| Crystal | System | Theory | Mean Born effective charge on Na atoms [e] | Mean Born effective charge on Hf atoms [e] | Mean Born effective charge on O atoms [e] |
|---|---|---|---|---|---|
| polar orthorhombic (Pca21) HfO2 with Na on 6.25% of the cation sites and compensating vacancies on 4.69% of the O sites | stress-free, one quasi-random Hf30Na2O61 cell | r2SCAN+rVV10 | 1.13 | 5.12 | -2.55 |